an O vacancy in amorphous Ga-Zn oxide (Ga:Zn = 1:2), mean over samples | DD-PBE0 + transition-state theory with r2SCAN prefactors (remark: a learned potential made the glass; not checked against measurements) | lg(D / cm² s⁻¹) at 100 °C, Fermi level at E_C, with trapping at charge 0: -38.1 | lg(D / cm² s⁻¹) at 200 °C, Fermi level at E_C, with trapping at charge 0: -30.0 | lg(D / cm² s⁻¹) at 300 °C, Fermi level at E_C, with trapping at charge 0: -24.8 | lg(D / cm² s⁻¹) at 400 °C, Fermi level at E_C, with trapping at charge 0: -21.1
H_i defect in amorphous Ga-Zn oxide, cation ratio Ga:Zn = 1:1, 162-atom sample no. 3 | HSE06 (relaxed in HSE06) + transition-state theory with r2SCAN prefactors (remark: a learned potential made the glass; the activation energy is too high, to judge by measurements; the highest saddle's energy is only estimated) | lg(D / cm² s⁻¹) at 100 °C, Fermi level at E_C, with trapping at charge -1: -19.3 | lg(D / cm² s⁻¹) at 200 °C, Fermi level at E_C, with trapping at charge -1: -15.3 | lg(D / cm² s⁻¹) at 300 °C, Fermi level at E_C, with trapping at charge -1: -12.7 | lg(D / cm² s⁻¹) at 400 °C, Fermi level at E_C, with trapping at charge -1: -10.9
oxygen vacancy, low-density amorphous InGaZnO4, 5.24 g/cc, 168-atom sample no. 8 | HISS + transition-state theory with r2SCAN prefactors (remark: a learned potential made the glass; not checked against measurements) | defect diffusivity at 100 °C in charge state +2, as log10(D in cm²/s): -25.9 | defect diffusivity at 200 °C in charge state +2, as log10(D in cm²/s): -20.6 | defect diffusivity at 300 °C in charge state +2, as log10(D in cm²/s): -17.2 | defect diffusivity at 400 °C in charge state +2, as log10(D in cm²/s): -14.8
an O vacancy in amorphous In-Ga-Zn oxide (In:Ga:Zn = 1:3:6), 154-atom sample no. 5 | HISS + transition-state theory with r2SCAN prefactors (remark: a learned potential made the glass; not checked against measurements) | defect diffusivity at 100 °C in charge state +2, as log10(D in cm²/s): -25.1 | defect diffusivity at 200 °C in charge state +2, as log10(D in cm²/s): -19.9 | defect diffusivity at 300 °C in charge state +2, as log10(D in cm²/s): -16.5 | defect diffusivity at 400 °C in charge state +2, as log10(D in cm²/s): -14.2
interstitial H in amorphous In-Ga oxide (In:Ga = 1:1), 180-atom sample no. 2 | r2SCAN + transition-state theory (remark: a learned potential made the glass; the activation energy is too high, to judge by measurements) | defect diffusivity at 100 °C in charge state +1, as log10(D in cm²/s): -18.1 | defect diffusivity at 200 °C in charge state +1, as log10(D in cm²/s): -14.6 | defect diffusivity at 300 °C in charge state +1, as log10(D in cm²/s): -12.4 | defect diffusivity at 400 °C in charge state +1, as log10(D in cm²/s): -10.8
interstitial H in amorphous In-Ga-Zn oxide (In:Ga:Zn = 4:1:1), 174-atom sample no. 7 | DD-PBE0 + transition-state theory with r2SCAN prefactors (remark: a learned potential made the glass; the activation energy is too high, to judge by measurements; corrected for the glass's own relaxation) | defect diffusivity at 100 °C in charge state +1, as log10(D in cm²/s): -15.5 | defect diffusivity at 200 °C in charge state +1, as log10(D in cm²/s): -12.5 | defect diffusivity at 300 °C in charge state +1, as log10(D in cm²/s): -10.5 | defect diffusivity at 400 °C in charge state +1, as log10(D in cm²/s): -9.2
oxygen vacancy in amorphous mixed In–Zn oxide, metal ratio In:Zn = 1:2, 156-atom sample no. 2 | HISS + transition-state theory with r2SCAN prefactors (remark: a learned potential made the glass; not checked against measurements; corrected for the glass's own relaxation) | lg(D / cm² s⁻¹) at 300 °C, Fermi level at E_C, with trapping at charge 0: -11.0 | lg(D / cm² s⁻¹) at 400 °C, Fermi level at E_C, with trapping at charge 0: -9.5
interstitial H in amorphous In-Ga-Zn-O with an In:Ga:Zn atomic ratio of 1:1:2, 162-atom sample no. 4 | HSE06 + transition-state theory with r2SCAN prefactors (remark: a learned potential made the glass; the activation energy is too high, to judge by measurements) | lg(D / cm² s⁻¹) at 400 °C, Fermi level at E_C, with trapping at charge -1: -12.6